Simulation summary

| Crystal | Space group | Case | Method | Remark | Result |
|---|---|---|---|---|---|
| rhombohedral Au₁₄Ba₁₃Bi₁₄ | #166 | - | r2SCAN | - | density ρ 9.19 g/cm^3; E_compound − E_competing phases 13 meV per atom; E_coh 3.47 eV atom⁻¹; total DOS at the Fermi energy 0.08 per eV per atom |
| AgCl | F-43m | (211) surface | r2SCAN+rVV10 | perhaps lowered by a distortion | surface energy per unit area 0.18 J m⁻² |